## Nb (space group Im-3m)
optB86b-vdW results
C44: 17.63 GPa
experiment: C44 = 28.4 GPa (bcc)